Q: What does GFN1-xTB (tight binding) give for WTi2V2C5 [R3m] (+1.6% biaxial strain in the (0001) plane)?
A: The energy relative to the unstrained structure is 7.437 meV/atom and the average in-plane stress (tensile positive) is 7.599 GPa.

Task: estimate the LDA result for Rb4NCl [C2/m, no. 12] (-2.4% biaxial strain in the (001) plane) (remark: doubtful: it relaxed to a cell whose proportions differ from the given one's by over 8%).
Answer: energy relative to the unstrained structure 1.655 meV/atom and average in-plane stress (tensile positive) -0.297 GPa

Q: What does PBE+D3(BJ) give for ZnIn2S4 (ZIS) [P63mc, no. 186] (-3% uniaxial strain along [1-100], other dimensions held)?
A: The energy relative to the unstrained structure is 6.522 meV/atom and the stress along the uniaxial loading direction (positive for tension) is -3.114 GPa.

Task: estimate the PET-OMat-S (machine-learned potential) result for NaMnAsO4 [Pnma] (+1.2% shear strain between [010] and [100]) (remark: not the ground state).
Answer: energy relative to the unstrained structure 0.228 meV/atom and stress in shear 0.452 GPa